Computed values

With SCC-DFTB+LJ (tight binding), we obtain for an isolated sheet of carbon (C) (uniaxially strained in-plane by +4.8%, normal to a shortest lattice vector) (remark: without LO-TO splitting) a highest optical phonon frequency at Γ of 1693 1/cm.

Calculations on Sr2SnTiO6 (I4/m, No. 87) with B3LYP yield a computed direct band gap of 5.013 eV.

Calculations on neodymium oxychloride (NdOCl) (P4/nmm, No. 129) (at the lattice parameters of NdOBr) with GGA-PBEsol yield a mean nearest-neighbor separation of 2.584 angstrom and a mean distance between the chlorine site and the 18 closest atoms of 3.520 angstrom.

Calculations on Y2CoNiO6 (P4mm, No. 99) (at the lattice parameters of Bi2CoNiO6) with GGA-PBE yield a DOS within ~0.2 eV of EF of 0.373 states/eV per atom, a DOS spin polarization near EF of -47.86 % and a maximum site-projected spin moment of 0.793 μ_B.

Calculations on ordered W0.8Mo0.2C (Cm, No. 8) (-2% [010] uniaxial strain) with r²SCAN yield a V/N of 10.3 Å³ per atom.

With LDA, we obtain for PbSn (R-3m) (+3% biaxial strain in the (10-10) plane, other dimensions held) a DOS within ~0.2 eV of EF of 0.515 states/eV per atom, an average vF of 13.50 10⁵ m/s and a ⟨σ∥⟩ (tension positive) of 2.720 GPa.

Calculations on Ta2Nb4CN2 (C2, No. 5) (-0.5% [001] uniaxial strain) with GGA-PBE yield a DOS within ~0.2 eV of EF of 0.333 states/eV per atom, an E_strained − E_unstrained of 0.421 meV/atom and a uniaxial tensile stress (negative in compression) of -1.787 GPa.

Calculations on ordered Ta0.5Nb0.5N (P-6, No. 174) (+3% [0001] uniaxial strain) with PBE+rVV10L yield a DOS within ~0.4 eV of EF of 0.137 states/eV per atom.

Calculations on Pd3Cu (Cmmm, No. 65) with LDA (remark: doubtful) yield an average vF of 3.375 10⁵ m/s.

With GGA-PBE, we obtain for Zn2TiGeO6 (R3, No. 146) (at the lattice parameters of Zn2SnGeO6) (remark: doubtful) a me* of 0.85 m_e.

With MACE-MPA-0 (machine-learned potential), we obtain for VPtSi (F-43m) a V/N of 16.1 Å³ per atom.

Calculations on Fe7PdB4 (Amm2) (at 2.5 GPa) with r²SCAN yield a magnetization M of 1.36 μB/atom.